formula, functional, remark, thermochemical threshold at 0 K [eV]
gas-phase dissociative ionization e⁻ + WF5(OtBu) → WF4(OtBu)⁺ (as loosely held pieces) + F + 2 e⁻, ωB97M-V//ωB97X-D3(BJ), not checked against measurements, 12.04
gas-phase EI fragmentation TaF3(NH2) + e⁻ → [TaF2(NH2)]⁺ + F + 2e⁻, ωB97M-V//ωB97X-D3(BJ), not checked against measurements, 12.93
ion-pair process e⁻ + W(CO)(N2) → [W(N2)]⁻ + [CO]⁺ + e⁻ (gas phase), B2GP-PLYP-D3(BJ)//ωB97X-D3(BJ), not checked against measurements; a ground state's spin is unsure, 14.60
gas-phase ion-pair formation e⁻ + Zr(NCO)(OMe)3 → Zr(NCO)(OMe)2⁺ + OCH3⁻ + e⁻, r2SCAN-D4//ωB97X-D3(BJ), not checked against measurements, 9.62